Simulation summary

InGaZnO4 (amorphous, low density, 5.53 g/cm³), O atom (bonded to 3 In and 1 Ga; 3.54 Å from the defect) at an O vacancy holding one H (charge -1; as H on metal; the missing O was bonded to 2 In and 1 Zn; nearest metals In at 2.0 Å, In at 2.1 Å, Zn at 2.7 Å, Zn at 3.5 Å and In at 3.6 Å)
functional: LAK on r2SCAN geometries
remark: such values missed their lab check; a learned potential made the glass; it may ionize in a larger cell; metals trap two of the electrons, and in HSE06 such forms are almost never as stable as charge +1
nuclear quadrupole coupling constant C_Q of ¹⁷O: -2.34 MHz